Simulation summary

crystal	space group	system	method	surface energy γ [J m-2]
In1 Nb2 O6	C2/m	(001) slab	r2SCAN	0.46
Al1 Cu1 Se4 Sn1	I$\bar{4}$	(112) slab	r2SCAN	0.45
B2 nickel monoaluminide	Pm$\bar{3}$m	(211) slab, spin-restricted	r2SCAN	2.07
CuInSeS	I212121	(110) surface	r2SCAN	0.46